{"compound": "tantalum nitride", "space_group": "P-6m2", "system": "iron diffusion via vacancies, occupying the N lattice site, associated with a missing N atom", "method": "PBEsol on r2SCAN geometries", "remark": "not checked against measurements; a lower path may be missing; activation energies built on it missed their lab check", "migration barrier within the (001) plane [eV]": 3.89, "upper bound on the 3D migration barrier [eV]": 6.07, "maximum saddle-point energy of the dopant-moving jumps, with the lowest dopant–vacancy pair as zero [eV]": 2.52}